r2SCANh predicts that ScNb3O6 [P-62m] has a magnetic moment per atom of 0.00 Bohr magnetons per atom.
r2SCANh predicts that Sr5As2O2 [Ima2] has a magnetic moment per atom of 0.00 Bohr magnetons per atom.
r2SCAN+rVV10 predicts that MgAl3(NO2)F12 [R-3m] has a magnetic moment per atom of 0.00 Bohr magnetons per atom.
DFT (r2SCAN) gives Zn5SeS4 [I-4] a magnetic moment per atom of 0.00 Bohr magnetons per atom.
PBE0 gives Na4Al2TaNbO10 [Pm] a magnetic moment per atom of 0.00 Bohr magnetons per atom.
DFT-PBEsol gives Sc2SbBr2 [P-3m1] a magnetic moment per atom of 0.00 Bohr magnetons per atom.
DFT (r2SCAN) predicts that ScNb5Cu3 [P4/nmm] has a magnetic moment per atom of 0.00 Bohr magnetons per atom.
r2SCAN+rVV10 predicts that Ba3ZrS5 [P4/mmm] has a magnetic moment per atom of 0.00 Bohr magnetons per atom.
DFT (r2SCAN) gives La3Ni2C2 [I-4m2] a magnetic moment per atom of 0.00 Bohr magnetons per atom.
DFT (r2SCAN) gives KPb2F5 [P21/c] a magnetic moment per atom of 0.00 Bohr magnetons per atom.
DFT (r2SCAN) gives Ac4IrCSeI [Pm] a magnetic moment per atom of 0.00 Bohr magnetons per atom.
r2SCANh gives Sr2Bi2ZnTi3O12 [Cm] a magnetic moment per atom of 0.00 Bohr magnetons per atom.
r2SCAN+rVV10 predicts that K5Li2Sr2Te3 [P-3m1] (remark: the magnetic order is undecided) has a magnetic moment per atom of 0.04 Bohr magnetons per atom.
DFT (r2SCAN) gives Ag3Sn2Si3P6 [I-43m] a magnetic moment per atom of 0.00 Bohr magnetons per atom.
DFT (r2SCAN) predicts that Zr2TiCu3 [P63/mmc] has a magnetic moment per atom of 0.00 Bohr magnetons per atom.
DFT (r2SCAN) predicts that Ir2Sn3 [P-3m1] has a magnetic moment per atom of 0.00 Bohr magnetons per atom.